Within HSE06 on r2SCAN geometries, a Ga atom (bonded to 4 O at 1.82 to 1.94 Å) in amorphous In-Ga-Zn oxide (In:Ga:Zn = 2:3:1) (defect-free, quenched sample 6) (remark: such values missed their lab check; a learned potential made the glass) is found to have a ⁷¹Ga QCC (C_Q) of 21.9 MHz.
Within r²SCAN, a Ga atom (bonded to 5 O at 1.83 to 2.22 Å) (the lower in coupling of 2 such) in amorphous 3:2:1 indium-gallium-zinc oxide (defect-free, melt-quenched sample 4) (remark: such values missed their lab check; a learned potential made the glass) is found to have a ⁷¹Ga QCC (C_Q) of -24.1 MHz and a ηQ of 0.83.
Within r²SCAN, a Ga atom (bonded to 5 O; to 4 O without the defect; 2.46 Å from the defect) at interstitial H (charge -1; as a hydroxyl; nearest metals Ga at 2.5 Å, Zn at 2.7 Å, Ga at 2.8 Å, Zn at 2.9 Å and In at 2.9 Å) in amorphous 1:3:6 indium-gallium-zinc oxide (remark: such values missed their lab check; a learned potential made the glass; metals trap two of the electrons, and in HSE06 such forms are almost never as stable as charge +1; includes a lasting rearrangement of the glass) is found to have a ⁷¹Ga QCC (C_Q) of -11.5 MHz and a ηQ of 0.63.
Within r²SCAN, a Ga atom (bonded to 4 O; 2.10 Å from the defect) at an O vacancy (charge +2; the missing O was bonded to 1 In, 2 Ga and 1 Zn; nearest metals Ga at 2.1 Å, Ga at 2.3 Å, In at 2.7 Å, Ga at 3.0 Å and Zn at 3.0 Å) in amorphous 2:1:1 indium-gallium-zinc oxide (remark: such values missed their lab check; a learned potential made the glass; includes a lasting rearrangement of the glass) is found to have a ⁷¹Ga QCC (C_Q) of 16.0 MHz and a ηQ of 0.57.
Within HSE06 on r2SCAN geometries, a Ga atom (bonded to 5 O; 3.56 Å from the defect) at interstitial H (charge +1; as a hydroxyl; nearest metals Ga at 2.5 Å, In at 2.6 Å, Ga at 2.7 Å, Ga at 2.8 Å and In at 3.2 Å) in a-InGaO (In:Ga = 1:2) (remark: such values missed their lab check; a learned potential made the glass) is found to have a ⁷¹Ga QCC (C_Q) of 15.1 MHz.
A Ga atom (bonded to 4 O; 3.27 Å from the defect) at an O vacancy with one H 2.2 Å away (charge -1; as H on metal; the missing O was bonded to 1 Ga and 2 Zn; the metals nearest to the vacant site are Zn at 1.6 Å, Ga at 1.7 Å, Zn at 1.7 Å, Zn at 2.7 Å and Zn at 3.3 Å) in non-crystalline InGaZnO4 was studied in LAK on r2SCAN geometries (remark: such values missed their lab check; a learned potential made the glass; it may ionize in a larger cell; metals trap two of the electrons, and in HSE06 such forms are almost never as stable as charge +1), where its ⁷¹Ga QCC (C_Q) equals 15.5 MHz.
Within r²SCAN, a Ga atom (bonded to 4 O; 3.40 Å from the defect) at an O vacancy holding two H (charge 0; as two H on metals; the missing O was bonded to 2 In and 1 Ga; nearest metals In at 1.8 Å, Ga at 2.0 Å, In at 2.9 Å, Zn at 3.1 Å and In at 3.3 Å) in amorphous 3:1:1 indium-gallium-zinc oxide (remark: such values missed their lab check; a learned potential made the glass; includes a lasting rearrangement of the glass) is found to have a ⁷¹Ga QCC (C_Q) of -17.0 MHz and a ηQ of 0.56.
A Ga atom (bonded to 4 O; to 5 O without the defect; 2.38 Å from the defect) at an O vacancy (charge +2; the missing O was bonded to 3 Ga; nearest metals Ga at 2.2 Å, Ga at 2.3 Å, Ga at 2.4 Å, Ga at 2.9 Å and Ga at 3.3 Å) in a-GaZnO (Ga:Zn = 5:1) was studied in HSE06 on r2SCAN geometries (remark: such values missed their lab check; a learned potential made the glass), where its ⁷¹Ga QCC (C_Q) equals 15.6 MHz.
Within r²SCAN, a Ga atom (bonded to 4 O; 2.63 Å from the defect) at an O vacancy (charge 0; the missing O was bonded to 1 Ga and 3 Zn; nearest metals Zn at 1.5 Å, Zn at 1.6 Å, Zn at 1.6 Å, Ga at 2.6 Å and Zn at 3.2 Å) in a-GaZnO (Ga:Zn = 1:5) (remark: such values missed their lab check; a learned potential made the glass) is found to have a ⁷¹Ga QCC (C_Q) of -18.3 MHz and a ηQ of 0.74.
Within r²SCAN, a Ga atom (bonded to 5 O at 1.86 to 2.10 Å) in a-GaZnO (Ga:Zn = 2:1) (defect-free, melt-quenched sample 3) (remark: such values missed their lab check; a learned potential made the glass) is found to have a ⁷¹Ga QCC (C_Q) of 17.4 MHz and a ηQ of 0.53.
A Ga atom (bonded to 5 O at 1.83 to 2.14 Å) in amorphous 4:1:1 indium-gallium-zinc oxide (defect-free, melt-quenched sample 7) was studied in r²SCAN (remark: such values missed their lab check; a learned potential made the glass), where its ⁷¹Ga QCC (C_Q) equals -15.1 MHz and its ηQ equals 0.29.
Within r²SCAN, a Ga atom (bonded to 4 O at 1.83 to 1.86 Å) (the 2nd highest in coupling of 3 such) in a-GaZnO (Ga:Zn = 1:2) (defect-free, melt-quenched sample 4) (remark: such values missed their lab check; a learned potential made the glass) is found to have a ⁷¹Ga QCC (C_Q) of 16.4 MHz and a ηQ of 0.43.
Within HSE06 on r2SCAN geometries, a Ga atom (bonded to 4 O at 1.77 to 1.88 Å) in a-InGaO (In:Ga = 1:5) (defect-free, melt-quenched sample 4) (remark: such values missed their lab check; a learned potential made the glass) is found to have a ⁷¹Ga QCC (C_Q) of -17.1 MHz.
Within HSE06 on r2SCAN geometries, a Ga atom (bonded to 5 O; 3.53 Å from the defect) at an O vacancy (charge 0; the missing O was bonded to 1 In, 1 Ga and 1 Zn; nearest metals Ga at 1.5 Å, In at 1.8 Å, Zn at 2.5 Å, Ga at 3.3 Å and Ga at 3.5 Å) in amorphous 1:4:1 indium-gallium-zinc oxide (remark: such values missed their lab check; a learned potential made the glass) is found to have a ⁷¹Ga QCC (C_Q) of -15.6 MHz.
Within r²SCAN, a Ga atom (bonded to 4 O; 2.80 Å from the defect) at interstitial H (charge -1; as a hydroxyl; nearest metals In at 2.7 Å, Zn at 2.7 Å, Ga at 2.8 Å, Zn at 2.8 Å and Zn at 3.3 Å) in amorphous In-Ga-Zn oxide (In:Ga:Zn = 5:1:6) (remark: such values missed their lab check; a learned potential made the glass; it may ionize in a larger cell; metals trap two of the electrons, and in HSE06 such forms are almost never as stable as charge +1) is found to have a ⁷¹Ga QCC (C_Q) of 17.7 MHz and a ηQ of 0.52.
A Ga atom (bonded to 4 O; 3.72 Å from the defect) at interstitial H (charge -1; as a hydroxyl; nearest metals Ga at 2.4 Å, Ga at 2.4 Å, Ga at 2.9 Å, Ga at 3.3 Å and Ga at 3.4 Å) in non-crystalline Ga2O3 was studied in r²SCAN (remark: such values missed their lab check; a learned potential made the glass; metals trap two of the electrons; includes a lasting rearrangement of the glass), where its ⁷¹Ga QCC (C_Q) equals 25.7 MHz and its ηQ equals 0.11.
A Ga atom (bonded to 4 O; 3.88 Å from the defect) at an O vacancy (charge 0; the missing O was bonded to 3 Ga; nearest metals Ga at 1.6 Å, Ga at 1.7 Å, Ga at 2.4 Å, Zn at 3.0 Å and Zn at 3.4 Å) in a-GaZnO (Ga:Zn = 1:1) was studied in LAK on r2SCAN geometries (remark: such values missed their lab check; a learned potential made the glass), where its ⁷¹Ga QCC (C_Q) equals 22.5 MHz.
Within r²SCAN, a Ga atom (bonded to 4 O; 2.93 Å from the defect) at an O vacancy holding one H (charge +1; as H on metal; the missing O was bonded to 2 Ga and 1 Zn; nearest metals Ga at 1.8 Å, Zn at 2.2 Å, Ga at 2.9 Å, Zn at 3.1 Å and Zn at 3.2 Å) in amorphous 1:1:2 indium-gallium-zinc oxide (remark: such values missed their lab check; a learned potential made the glass; includes a lasting rearrangement of the glass) is found to have a ⁷¹Ga QCC (C_Q) of 22.7 MHz and a ηQ of 0.05.
A Ga atom (neighbours O at 1.86, 1.87 and 1.90 Å; H at 1.61 Å; nearest metal Ga at 3.18 Å; 1.61 Å from the defect) at an O vacancy holding one H (charge +1; as H on metal; the missing O was bonded to 3 In and 1 Ga; nearest metals Ga at 1.9 Å, In at 2.3 Å, In at 2.6 Å, In at 2.7 Å and Ga at 3.6 Å) in amorphous In-Ga oxide (In:Ga = 1:1) was studied in r²SCAN (remark: such values missed their lab check; a learned potential made the glass), where its ⁷¹Ga QCC (C_Q) equals 13.5 MHz and its ηQ equals 0.50.
Within r²SCAN, a Ga atom (bonded to 4 O at 1.80 to 1.89 Å) in amorphous 1:3:2 indium-gallium-zinc oxide (defect-free, melt-quenched sample 6) (remark: such values missed their lab check; a learned potential made the glass) is found to have a ⁷¹Ga QCC (C_Q) of -16.9 MHz and a ηQ of 0.82.
A Ga atom (bonded to 4 O at 1.78 to 1.87 Å) in amorphous 1:2:1 indium-gallium-zinc oxide (defect-free, melt-quenched sample 6) was studied in HSE06 on r2SCAN geometries (remark: such values missed their lab check; a learned potential made the glass), where its ⁷¹Ga QCC (C_Q) equals 32.7 MHz.
A Ga atom (bonded to 5 O at 1.85 to 2.26 Å) in a-InGaO (In:Ga = 2:1) (defect-free, melt-quenched sample 5) was studied in r²SCAN (remark: such values missed their lab check; a learned potential made the glass), where its ⁷¹Ga QCC (C_Q) equals 14.8 MHz and its ηQ equals 0.45.
Within HSE06 on r2SCAN geometries, a Ga atom (bonded to 4 O; 3.26 Å from the defect) at interstitial H (charge -1; as a hydroxyl; nearest metals Zn at 2.3 Å, Zn at 2.5 Å, Zn at 2.5 Å, Zn at 2.6 Å and Ga at 2.9 Å) in amorphous 1:1:4 indium-gallium-zinc oxide (remark: such values missed their lab check; a learned potential made the glass; it may ionize in a larger cell; metals trap two of the electrons, and in HSE06 such forms are almost never as stable as charge +1; includes a lasting rearrangement of the glass) is found to have a ⁷¹Ga QCC (C_Q) of -20.8 MHz.